Computed values

We ran DFT (PBEsol) on tetragonal intermetallic Er<sub>5</sub>Ni<sub>2</sub>In (space group I4/mcm, No. 140) and found that its formation energy is -0.38 eV/atom.
When cubic intermetallic MgAg<sub>2</sub>Sn (space group Fm-3m, No. 225) is calculated with DFT (r2SCAN), the formation energy is -0.03 eV/atom.
When monoclinic intermetallic W<sub>5</sub>Mo<sub>7</sub> (space group P2/m, No. 10) is calculated with DFT (r2SCAN), the formation energy is 0.00 eV/atom.
When hexagonal Mn<sub>6</sub>Si<sub>2</sub>B (space group P-62m, No. 189) is calculated with DFT (r2SCAN), the formation energy is -0.31 eV/atom.